- rock-salt CoO (space group Fm-3m): r2SCAN+U bulk modulus K 194 GPa [lab value: bulk modulus 185 GPa (NaCl type)]